Calculated properties

Calculations on CCHCHCHCCHC* dissociation to CCHCCHCHCC* + H* at the (10-11) surface of ruthenium with harmonic transition-state theory on rev-vdW-DF2 (remark: this method missed its lab check on barriers) yield a log10 of the forward rate constant in s⁻¹ (200 °C) of 5.3, a log10 of the forward rate constant in s⁻¹ (300 °C) of 6.7, a log10 of the forward rate constant in s⁻¹ (400 °C) of 7.8 and a log10 of the backward rate constant in s⁻¹ (300 °C, per site at unit coverages) of 6.3.

Calculations on MoO2(CH3)Cl* → MoO2Cl* + CH3* on Mo(321) with harmonic transition-state theory on r²SCAN+rVV10//rev-vdW-DF2 (remark: the same calculation in rev-vdW-DF2 missed its lab check on barriers; the barrier may be too low, as DFT didn't follow the whole path) yield a log10 of the forward rate constant in s⁻¹ (200 °C) of 10.1, a log10 of the forward rate constant in s⁻¹ (300 °C) of 10.5, a log10 of the forward rate constant in s⁻¹ (400 °C) of 10.8 and a log10 of the backward rate constant in s⁻¹ (300 °C, per site at unit coverages) of 4.9.

Calculations on the decomposition of surface-bound N2 to 2 surface-bound nitrogen atoms on Rh(111) already carrying 11.9 F per nm² (simulation cell of 1.01 nm² in the surface plane) with harmonic transition-state theory on RPBE//rev-vdW-DF2 (remark: the layer rearranges into a higher form than its reference, and a lower one may exist; the reactant is unbound in this method, so this means little) yield a log10 of the forward rate constant in s⁻¹ (200 °C) of -42.8, a log10 of the forward rate constant in s⁻¹ (300 °C) of -33.3 and a log10 of the forward rate constant in s⁻¹ (400 °C) of -26.6.

Calculations on the reaction CH3C(CH3)OH* → CH3C(CH3)O* + H* on Ir(111) with harmonic transition-state theory on r²SCAN+rVV10//rev-vdW-DF2 (remark: the same calculation in rev-vdW-DF2 missed its lab check on barriers) yield a log10 of the forward rate constant in s⁻¹ (200 °C) of 6.5, a log10 of the forward rate constant in s⁻¹ (300 °C) of 7.6, a log10 of the forward rate constant in s⁻¹ (400 °C) of 8.4 and a log10 of the backward rate constant in s⁻¹ (300 °C, per site at unit coverages) of 5.7.

Calculations on the reaction MoH2Cp2* → MoHCp2* + H* on Si-terminated tetragonal MoSi2(112) with harmonic transition-state theory on optB88-vdW//rev-vdW-DF2 (remark: the same calculation in rev-vdW-DF2 missed its lab check on barriers) yield a log10 of the forward rate constant in s⁻¹ (200 °C) of 9.0, a log10 of the forward rate constant in s⁻¹ (300 °C) of 9.7, a log10 of the forward rate constant in s⁻¹ (400 °C) of 10.2, a log10 of the backward rate constant in s⁻¹ (300 °C, per site at unit coverages) of 1.8 and a log10 of the reaction probability per collision from the gas (300 °C) of 0.0.